Calculated properties

formula  symmetry  system  functional  remark  result
isolated slab with 3 metal-atom layers built from bulk ferroelectric Pca21 HfO₂ in the (111) orientation  -  c-axis polarization, substitution of 2 F for one O on both sides of the slab (4 per side, cell area 45 Å²)  PBEsol on r²SCAN+rVV10 geometries  not checked against measurements; includes the effect of the field from its faces' net charge; it may have no barrier to the lower form; only metastable  excess energy per surface area (mean of both faces, relative to the crystal and free HF and H2O at 0 K) -0.745 J/m²; energy relative to the bulk monoclinic (P21/c) phase and free HF and H2O at 0 K -288.0 meV per cation; energy change from the bare film (per O replaced by 2 F, taking up HF and giving off H2O, negative if favorable) -1.465 eV
BeTe  F-43m  in tension along [111], other stresses relaxed  DFT-r2SCAN  -  distance between the Be-Te neighbours that the load stretches most (at 12.5% tensile strain) 2.773 Å; distance between the Be-Te neighbours that the load stretches most (at 15% tensile strain) 2.885 Å
amorphous mixed oxide of indium, gallium and zinc in the atomic proportions 3:2:1  -  O atom (bonded to 1 In, 1 Ga and 2 Zn; 3.32 Å from the defect) at an O vacancy holding two H (charge +2; as one H on metal and a hydroxyl; the missing O was bonded to 2 In, 1 Ga and 1 Zn; nearest metals Zn at 1.8 Å, Ga at 1.9 Å, In at 2.8 Å, In at 2.8 Å and In at 3.2 Å)  LAK on r²SCAN geometries  such values missed their lab check; a learned potential made the glass; the sign means little, as η is near 1  quadrupole coupling C_Q of ¹⁷O 1.95 MHz
gas-phase protolysis MoH2(EtCp)2 + HCOOH → MoH2(EtCp)(HCOO) + EtCpH  -  EtCpH: 1-ethylcyclopentadiene  r²SCAN-D4//ωB97X-D3(BJ)  the same calculation in ωB97M-V missed its lab check on activation energies; the saddle lies below the separated products  activation enthalpy at 298 K (from separated reactants, singlet path) 111.5 kJ/mol